Calculated properties

## gas-phase dissociative ionization e⁻ + Zr(tBu)(OMe)3 → Zr(OMe)3 + tBu⁺ + 2 e⁻
r2SCAN-D4//ωB97X-D3(BJ) results
remark: not checked against measurements
thermochemical threshold energy at 0 K: 9.11 eV

## attack of H3PO4(aq) that breaks the Si–N bond of SiF3-N(SiH3)2 (a cluster representing silicon nitride), 6 additional explicit water molecules, 1 M etchant, associative mechanism
ωB97M-V/SMD//B3LYP-D4 results
remark: this method missed its lab check; the change with temperature is unreliable; ωB97M-V's Si-N barriers are far below those from measured etch rates
Gibbs energy barrier at 80 °C (largest rise from the reactants or any minimum reached first): 48.7 kJ/mol
log10 of the Eyring rate per bond in s⁻¹ (80 °C, 1 mol/L of etchant): 5.7
Gibbs energy barrier at 160 °C (largest rise from the reactants or any minimum reached first): 66.0 kJ/mol
log10 of the Eyring rate per bond in s⁻¹ (160 °C, 1 mol/L of etchant): 5.0

## the gas-phase dissociation V(O)Et3 → VEt3 + O
ωB97M-V//ωB97X-D3(BJ) results
remark: not checked against measurements
bond dissociation energy at 0 K: 6.21 eV

## zinc-blende GaAs (space group F-43m), interstitial Ti, charge +2, spin 1, about C3v symmetry, nucleus: Ga with 4 As at 2.38 to 2.56 Å and 1 Ti at 2.66 Å, 2.66 Å from the atom with the most spin, mean of 3 alike
HSE06 hybrid DFT results
remark: the isotropic part lacks core polarization
isotropic ⁶⁹Ga hyperfine coupling a: -38.4 MHz
axial ⁶⁹Ga hyperfine coupling b (A∥ = a + 2b): 3.29 MHz

## reaction Cu(P(CH3)3)(acac)* → Cu(CH3C(O)CHC(CH2)O)(P(CH3)3)* + H* on Al/Cu-terminated η2-CuAl(001) (axes b < c < a), acac: acetylacetonate
r2SCAN+rVV10//rev-vdW-DF2 results
remark: the same calculation in rev-vdW-DF2 missed its lab check
activation barrier from the adsorbed reactant: 0.73 eV
energy of the transition state relative to the gas-phase reactant: -2.88 eV

## hydroxylated wurtzite ZnO(10-10) slab with surface densities of 3.0 terminal OH, 3.0 bridging OH and 3.0 H2O per nm², C atom (in C2H5S; bonded to 2 H, C and S) of reacted EtSH (split into C2H5S (on Zn) and H2O (with OH from the slab, with no bond to the surface)), adsorbate coverage of 0.75 per nm²
r2SCAN on r2SCAN+rVV10 geometries results
remark: other products may be lower
Bader charge of C (ground state): 0.01 e
Bader charge of C (with the core hole, counting its charge): -1.08 e
adsorbate's gain of Bader electrons with the core hole (which overstates the charge transfer): 0.21

## interstitial O near the interface of Al2O3 on Ge(001), 0.1 Å into the amorphous Al2O3 from interface 2, the lower (001) face of Ge against Al2O3, bonded to 1 Al + 2 Ge at charge 0, bonded to 2 Ge at charge -2
HISS results
remark: one site in one model; one charge is only metastable; includes a wider rearrangement of the stack; its rebonding leaves an atom further out short of a bond; the defect moves or rebonds away from this site; not converged with the cell's size; the same calculation in HSE06 missed its lab check
transition level above valence band of Ge (0/-1): 2.39 eV
transition level above valence band of Ge (0/-2): 1.54 eV

## magnesium oxide MgO, Ni substituting for Mg (NiMg), spin magnetic moments of 2 and 1 μB in charge states 0 and -1, respectively
HSE06 hybrid DFT results
transition level above valence band (0/-1): 5.49 eV
transition level below conduction band (0/-1): 1.05 eV

## InGaZnO4 in a low-density amorphous state at 5.53 g/cm³, O atom (of those within 4 Å) whose 1s level changes most at an O vacancy (charge 0)
r2SCAN with a full core hole results
remark: such values missed their lab check; a learned potential made the glass; some sites may ionize in a larger cell; some sites include a lasting rearrangement of the glass
onset of the O K-edge absorption (where the cross-section reaches 0.25 Mb, with 1 eV broadening, calibrated to ZnO's measured peak, mean over 32 sites): 531.89 eV
onset of the O K-edge absorption (where the cross-section reaches 0.25 Mb, with 1 eV broadening, calibrated to ZnO's measured peak, lowest of 32 sites): 530.92 eV
onset of the O K-edge absorption (where the cross-section reaches 0.25 Mb, with 1 eV broadening, calibrated to ZnO's measured peak, highest of 32 sites): 532.77 eV
scatter (1σ) of the onset of the O K-edge absorption (over 32 sites): 0.50 eV
onset of the O K-edge absorption (where the cross-section reaches 0.25 Mb, with 1 eV broadening, calibrated to ZnO's measured peak, mean over the 5 sites where it's bonded to 2 Ga and 1 Zn): 532.36 eV
onset of the O K-edge absorption (where the cross-section reaches 0.25 Mb, with 1 eV broadening, calibrated to ZnO's measured peak, mean over the 5 sites where it's bonded to 2 In and 1 Ga): 531.51 eV

## the reaction SiH3CH3* → SiH2CH3* + H* on Co/Si-terminated CoSi(100) precovered with 1.3 iPr-amd per nm², 1.56 nm² cell, iPr-amd: N,N'-diisopropylacetamidinate
harmonic transition-state theory on r2SCAN+rVV10//rev-vdW-DF2 results
remark: the same calculation in rev-vdW-DF2 missed its lab check on clean surfaces' barriers; it may split as it lands; the slab's lower magnetic state isn't used
log10 of the forward rate constant in s⁻¹ (200 °C): 11.3
log10 of the forward rate constant in s⁻¹ (300 °C): 11.6
log10 of the forward rate constant in s⁻¹ (400 °C): 11.9

## aqueous MoO2(OH)-OMoO2OH + H3PO4 reaction (Mo–O cleavage, MoO3 cluster model), with 1 additional explicit H₂O, etchant 1 mol/L, path beginning with the incoming ligand binding to the metal
ωB97M-V/SMD//B3LYP-D4 results
remark: this method missed its lab check; includes the metal's uptake of water; the metal may hold too few waters; forms with a further bridge, which can be much lower, were left out
electronic energy of the first transition state relative to the separated reactants (Mo-O forms): -59.5 kJ/mol
electronic energy of the intermediate relative to the separated reactants (with the bond whole and a new group other than water on the metal): -93.1 kJ/mol
electronic energy of the second transition state relative to the separated reactants (Mo-O breaks and H transfer): -30.8 kJ/mol
electronic energy of the product complex relative to the separated reactants: -51.4 kJ/mol

## interstitial Cu near the a-HfO2/a-InGaZn4O7 interface, d = 1.7 Å into a-InGaZn4O7 (interface 2), coordination 4 O for charge +3 and 3 O + 2 Zn for charge +1
r2SCAN meta-GGA results
remark: one site in one model; shallow levels aren't counted; includes a wider rearrangement of the stack; the defect moves or rebonds away from this site; its depth differs with its charge
stable charge with the Fermi level at the VBM of amorphous InGaZn4O7: 3 e
stable charge with the Fermi level at the CBM of amorphous InGaZn4O7: 2 e

## bare Nb(110), ordered monolayer of the phosphonic acid C8H19O3P (R-PO(OH)2 → RPO3H* + ½ H2, R = octyl), 5.21 molecules per nm², 2 per cell
rev-vdW-DF2 results
remark: not checked against measurements
reaction energy per molecule (from the uncoated surface and the gas, negative if favourable): -3.54 eV
reaction energy per area (from the uncoated surface and the gas, negative if favourable): -18.4 eV/nm²
work function of the uncoated surface: 4.68 eV

## a free-standing (101) film of 5 cation layers cut from tetragonal (P42/nmc) HfO2, indexed on a 3.6 × 3.6 × 5.2 Å cell, with 6 H2O taken up on each face per 45 Å² cell
one-shot HSE06 on r2SCAN+rVV10 orbitals and geometries results
remark: the same calculation in r2SCAN+rVV10 missed its lab check; the bare film is only metastable
energy change from the bare film (per H2O taken up, negative if favorable): -0.835 eV

## gas-phase protolysis SiH(N(CH3)2)3 + CH3SH → Si(N(CH3)2)3(SCH3) + H2
PBE0-D3(BJ)//ωB97X-D3(BJ) results
reaction enthalpy at 298 K: -58.5 kJ/mol

## a-GaZnO (Ga:Zn = 2:1), O atom (neighbours Ga at 1.90 Å (which has 4 O), Ga at 1.90 Å (4 O), Ga at 2.01 Å (5 O), Zn at 2.22 Å (5 O); 2.72 Å from the defect) at an O vacancy (charge +2; the missing O was bonded to 2 Ga and 1 Zn; nearest metals Zn at 2.4 Å, Ga at 2.5 Å, Ga at 2.8 Å, Ga at 2.9 Å and Zn at 3.3 Å)
LAK ΔSCF on r2SCAN geometries results
remark: not checked against measurements; a learned potential made the glass; without the cell's charged background, about 0.2 eV higher per unit of positive charge
core-level O 1s binding-energy shift (relative to its element's mean in the defect-free film): 0.59 eV

## alpha-quartz O2Si (space group P3_221), Ge–C complex (GeSi–CSi), lowest-energy configuration for each charge state
r2SCAN meta-GGA results
remark: the supercell may bias an open shell's anisotropy; not checked against measurements
lowest principal value of the elastic dipole (positive if it expands the crystal) (charge +1, Fermi level at the valence band top): -5.6 eV
middle principal value of the elastic dipole (positive if it expands the crystal) (charge +1, Fermi level at the valence band top): -4.8 eV
highest principal value of the elastic dipole (positive if it expands the crystal) (charge +1, Fermi level at the valence band top): 2.4 eV

## Ge, H–Bi complex (H(i)–Bi(Ge)), at the experimental lattice parameters, charge state 0
r2SCAN meta-GGA results
remark: such values missed their lab check; one k-point can split like atoms by about 0.3 eV
initial-state Ge 2p binding-energy shift from the perfect crystal (mean over 3 atoms 6.1 Å from the defect's centre): -0.13 eV

## a-InGaO (In:Ga = 1:1), defect-free, melt-quenched sample 8
r2SCAN ΔSCF results
remark: such values missed their lab check; a learned potential made the glass
change in the mean binding-energy difference O 1s less In 3d (relative to crystalline In2O3): 0.18 eV
change in the mean binding-energy difference O 1s less Ga 2p (relative to crystalline β-Ga2O3): -0.32 eV

## tantalum silicide TaSi2 (space group P6_222), migration of the Sb interstitial
r2SCAN meta-GGA results
remark: not checked against measurements
migration barrier (along [001]): 2.53 eV
migration barrier (in all three dimensions): 2.97 eV
solution energy at the highest saddle (against bulk Sb): 8.40 eV

## interstitial oxygen in amorphous indium gallium zinc oxide (In:Ga:Zn = 1:3:6), at a site where it rests at charge 0 as a peroxide ion, with O bonded to Ga at 1.92 Å, Zn at 2.02 Å, and O bonded to Zn at 2.05 Å, Zn at 2.06 Å, In at 2.65 Å, Fermi level at the conduction band minimum, against ½O2
DD-PBE0 results
remark: a learned potential made the glass; not checked against measurements, and a related check on crystals missed; one site in one model; a lower form exists
formation energy (charge -2): -2.10 eV

## a-InGaO (In:Ga = 3:1), O atom (bonded to 3 In at 2.00 to 2.22 Å), defect-free, melt-quenched sample 5
r2SCAN with semicore states results
remark: such values missed their lab check; a learned potential made the glass
quadrupole coupling C_Q of ¹⁷O: 5.04 MHz

## aqueous-phase rupture of the Ge–Si linkage in GeH(OH)2-SiH3, a cluster mimicking SiGe, by OH⁻ in the presence of N(CH3)4⁺, reactants plus 3 explicit H2O, preformed etchant complex conc. 1 M, associative mechanism
r2SCAN-D4/SMD//B3LYP-D4 results
remark: this method missed its lab check; ωB97M-V's barriers for Ge and SiGe are far above those from measured etch rates
Gibbs energy barrier at 25 °C (largest rise from the reactants or any minimum reached first): 78.2 kJ/mol
log10 of the Eyring rate per bond in s⁻¹ (25 °C, 1 mol/L of preassociated etchant): -0.9

## SiH3CH3* → SiH2CH3* + H* on Mo3Si(110), Si-terminated, 7.4 CH3 nm⁻² precoverage, lateral cell area: 1.35 nm²
RPBE//rev-vdW-DF2 results
remark: the layer rearranges into a lower form than its reference; the layer has a lower arrangement that the search missed; the layer rearranges into a higher form than its reference, and a lower one may exist
reverse activation barrier from the separately adsorbed products: 0.79 eV

## the reaction Al(CH3)3* → Al(CH3)2* + CH3* on Al-terminated θ-CuAl2(001) precovered with 6.8 I per nm², 1.46 nm² cell
optB88-vdW//rev-vdW-DF2 results
remark: the same calculation in rev-vdW-DF2 missed its lab check on clean surfaces' barriers; the surface itself rearranges; the layer rearranges into a higher form than its reference, and a lower one may exist; any barrier to entering the layer is left out; only an estimate, as no saddle converged
energy of the transition state relative to the gas-phase reactant: 0.10 eV

## clean InN(0001)-(2×2) with In adatoms, neutral Sb atom on N's site, lateral cell area of 1.30 nm²
r2SCAN+rVV10 results
remark: this method missed its lab check; includes a rearrangement of the surface
segregation energy from the sixth atomic layer to the fourth atomic layer (negative if favourable): -0.51 eV

## clean rhodium (111) surface, ordered monolayer of the carboxylic acid C12H25NO2 (R-COOH → RCOO* + ½ H2, R = 11-aminoundecyl), 4.6 molecules/nm², 2 per cell
optB88-vdW on rev-vdW-DF2 geometries results
remark: not checked against measurements; noisy by about 0.05 eV
work function of the uncoated surface: 5.47 eV

## C on Te's site beside a vacancy of Te across the layer in free-standing monolayer 2H-MoTe2
HSE06 hybrid DFT results
remark: a lower bound, as the guest's own compounds aren't counted; not checked against measurements
formation energy when neutral (Mo-rich, with C from graphite): 2.83 eV
formation energy when neutral (Te-rich, with C from graphite): 3.83 eV

## polar orthorhombic (Pca21) HfO2 with Ca on 6.25% of the cation sites and compensating vacancies on 3.12% of the O sites, (111) film at +2% biaxial strain, one quasi-random Hf30Ca2O62 cell, uniform polarization reversal with oxygen crossing the cation planes, through Pbcm
r2SCAN+rVV10 results
volume per cation site (at the transition state): 33.69 Å³
theoretical band gap (at the transition state): 3.91 eV

## HfO2 on Si(001), O atom (bonded to 3 Hf at 2.01 to 2.25 Å; 0.4 Å from the defect's centre; 5.1 Å into the amorphous HfO2 from the interface) at an O vacancy (charge +2; 5.3 Å into the amorphous HfO2 from the interface) in a stack
PBEsol ΔSCF on HSE06 geometries results
remark: atoms' shifts narrowly missed their lab check; one small model of the interface; includes a wider rearrangement of the stack; atoms move off their sites; the defect has rebonded away from its first site
final-state (screening) part of the O 1s shift (relative to the mean line inside the amorphous HfO2 without the defect): -0.03 eV

## Si diffusion along the coincidence interface of Mo(001) with TiN(001), matched at 8:9 surface cells, rotated by 45°, TiN strained by -0.7% and -0.7%
r2SCAN meta-GGA results
remark: this method missed its lab check; an idealized interface
migration barrier of the pair of substitutional Si and a vacancy on Mo sites (along [010]): 2.74 eV
migration barrier of the pair of substitutional Si and a vacancy on Mo sites (along [-100]): 2.74 eV
migration barrier of the Si interstitial or interstitialcy (along [010]): 2.40 eV
migration barrier of the Si interstitial or interstitialcy (along [-100]): 2.40 eV

## TiSi2 (space group P6222), cleavage on the (0001) plane, C40 structure, cut between atomic planes 2.19 Å apart, with Ti and Si outermost on both sides
r2SCAN meta-GGA results
rigid separation energy (at a rigid opening of 0.15 Å): 0.152 J/m²
rigid separation energy (at a rigid opening of 0.3 Å): 0.511 J/m²
rigid separation energy (at a rigid opening of 0.45 Å): 0.967 J/m²
rigid separation energy (at a rigid opening of 0.49 Å): 1.095 J/m²
rigid separation energy (at a rigid opening of 0.6 Å): 1.444 J/m²
rigid separation energy (at a rigid opening of 0.8 Å): 2.020 J/m²